DFT results

| crystal | symmetry | theory | first plasmon energy E$_{p}$ (best-conducting or mean polarisation) [eV] |
|---|---|---|---|
| Cs$_{2}$Ag$_{2}$Cl | P4/mmm, no. 123 | r²SCAN, for the best-conducting or the mean polarisation | 2.97 |